Computed values

| Compound | Space group | System | Method | Formation energy per atom [eV per atom] | measured |
|---|---|---|---|---|---|
| La2Sn2O5 | Pnma | - | r2SCAN+rVV10 | -2.75 | - |
| PtS6SbV | P21/m, No. 11 | - | r2SCAN+rVV10 | -0.58 | - |
| N4SiTi2 | Pmma, No. 51 | - | r²SCAN | -1.48 | - |
| MgMo2Se7 | P1, No. 1 | - | r2SCAN+rVV10 | -0.71 | - |
| CoRh2Zr | P4/mmm, No. 123 | - | r²SCAN | -0.57 | - |
| HgLi4S3 | Amm2, No. 38 | - | HSEsol | -1.14 | - |
| rhombohedral perovskite AlLaO3 | - | - | r²SCAN | -3.63 | formation enthalpy = -3588 kJ/mol for La2Al2O6 (298 K) |
| Pb5Se4Cl2 | C2/m | - | r2SCAN+rVV10 | -0.83 | - |
| AsFePd5 | P4/mmm, No. 123 | - | r²SCAN | -0.30 | - |
| GaInN4Zn3 | P63mc, No. 186 | - | r²SCAN | -0.10 | - |
| ScW2Ge | P-1 | - | r²SCAN | -0.37 | - |
| AgCaTe2 | P21, No. 4 | - | r²SCAN | -0.98 | - |
| Hf5Te12 | C2/m, No. 12 | spin polarisation off | rev-vdW-DF2 | -0.67 | - |
| In2NiPd5 | P4/mmm, No. 123 | - | r²SCAN | -0.42 | - |
| BBe4N | I41/amd, No. 141 | - | r²SCAN | -0.34 | - |
| Na3Os5Pb2 | P-3m1 | - | r²SCAN | -0.04 | - |
| FeTe4 | C2/m, No. 12 | - | r2SCAN+rVV10 | 0.02 | - |
| BaCaSb4Sn2 | P21/m, No. 11 | - | r²SCAN | -0.58 | - |
| Cu3GaO3 | P-1, No. 2 | - | r²SCAN | -0.94 | - |
| AlGa2InO6 | P2/m, No. 10 | - | r²SCAN | -2.31 | - |
| Fe5Si | P63/mmc | - | r²SCAN | -0.07 | - |
| Fe3Si4O12 | P1 | - | r2SCAN+U+rVV10 | -2.52 | - |
| CaIn2O2 | Cm, No. 8 | - | r²SCAN | -1.87 | - |
| C2MnMo2W | Pc, No. 7 | - | r²SCAN | -0.07 | - |